{"compound": "Cs4MnFe3O8", "space_group": "P-4", "method": "PBEsol with ACBN0's U's", "average p-shell U value of the most electronegative anion from the ACBN0 functional [eV]": 4.5}